Computed values

amorphous In-Ga-Zn-O (In:Ga:Zn = 2:3:1), O atom (of those within 4 Å) whose 1s level changes most at interstitial H (charge -1) by r2SCAN ΔSCF (remark: not checked against measurements; a learned potential made the glass; without the cell's charged background, about 0.2 eV higher per unit of positive charge; some sites aren't minima in HSE06; some sites include a lasting rearrangement of the glass; most sites probably have a lower form) -> core-level O 1s binding-energy shift (relative to its element's mean in the defect-free film, mean over the 3 sites where it's bonded to 1 In, 1 Ga and 1 Zn) -0.62 eV
Ru(0001) with hcp-site O at one-quarter-monolayer coverage in a (2×2) arrangement, band of the rock of CH3 bonded to N (mixed with the antisymmetric deformation of CH3 bonded to N; the highest in wavenumber of 3 such; 4 modes per cell) at the reacting site after the step Hf(NMe2)4 → Hf(NMe2)3* + NMe2*, 1.0 nm² cell by r2SCAN+rVV10 (remark: such values missed their lab check in r2SCAN+rVV10; the product may have lower forms) -> harmonic wavenumber (intensity-weighted mean) 1258 cm-1
wurtzite GaN with 4.17% Ca and 4.17% Ge on the cation sublattice, stress-free, one quasi-random Ga44Ca2Ge2N48 cell by r2SCAN meta-GGA (remark: not checked against measurements) -> electromechanical coupling kt² 1.6 %
reaction HCOOH* → HCO* + OH* on Ir(211) precovered with 1.6 hfac per nm², 1.82 nm² cell, hfac: hexafluoroacetylacetonate by rev-vdW-DF2 (remark: not checked against measurements) -> reaction energy (each species adsorbed separately) -0.54 eV
amorphous InGaZnO4 capped with amorphous SiO2, O vacancy (charge +2; 2.2 Å into the amorphous InGaZnO4 from the interface; nearest its centre are Zn at 2.0 Å, Ga at 2.0 Å and O at 2.1 Å) in a stack by PBEsol on HSE06 geometries (remark: atoms' shifts narrowly missed their lab check; one small model of the interface; includes a wider rearrangement of the stack; an unsure alignment; the defect has rebonded away from its first site) -> initial-state O 1s binding-energy shift caused by the defect (one atom 2.7 Å from the defect's centre) 0.09 eV, initial-state O 1s binding-energy shift caused by the defect (one atom 2.8 Å from the defect's centre) -0.34 eV, initial-state O 1s binding-energy shift caused by the defect (one atom 3.1 Å from the defect's centre) -0.78 eV, initial-state O 1s binding-energy shift caused by the defect (one atom 3.3 Å from the defect's centre) -0.08 eV, initial-state In 3d binding-energy shift caused by the defect (one atom 3.3 Å from the defect's centre, the lower in value of 2 sorts there) 0.36 eV, initial-state In 3d binding-energy shift caused by the defect (one atom 3.3 Å from the defect's centre, the higher in value of 2 sorts there) 0.52 eV
diamond-cubic Ge in Fd-3m, cubic, In–In defect pair (InGe–InGe), net spin 1 μB at charge -1 and 0 μB at charge -2 by HSE06 hybrid DFT (remark: the pair isn't bound at some charges; such barriers missed their lab check, and real ones can be far lower) -> classical capture barrier from the configuration-coordinate curves (electron capture at charge -1) 0.00 eV, Marcus capture barrier (electron capture at charge -1) 0.00 eV, Marcus capture barrier (hole capture at charge -2) 0.33 eV
gallium vacancy in the vicinity of the interface between a pseudomorphic Al0.5Ga0.5N layer and GaN(0001), 1.0 Å into the Al0.5Ga0.5N from interface 2, the N face, (000-1), of GaN against Al0.5Ga0.5N, at a site bonded to 4 N by HSE06 hybrid DFT (remark: one site in one model; the defect moves or rebonds away from this site; this method missed its lab check) -> transition level above valence band of GaN (+3/0) 0.62 eV, transition level below conduction band of GaN (+3/0) 2.59 eV, transition level above valence band of Al0.5Ga0.5N (+3/0) 0.98 eV, transition level below conduction band of Al0.5Ga0.5N (+3/0) 3.17 eV
non-crystalline InGaZnO4 formed by cooling at 3 kelvin per picosecond, O atom (bonded to 1 In, 1 Ga and 2 Zn; 3.27 Å from the defect) at an O vacancy (charge +2; the missing O was bonded to 1 Ga and 2 Zn; nearest metals Zn at 2.1 Å, Ga at 2.1 Å, Zn at 2.9 Å, In at 2.9 Å and Ga at 3.1 Å) by r2SCAN meta-GGA (remark: such values missed their lab check; a learned potential made the glass; includes a lasting rearrangement of the glass) -> quadrupole coupling C_Q of ¹⁷O 3.30 MHz, field-gradient asymmetry η 0.41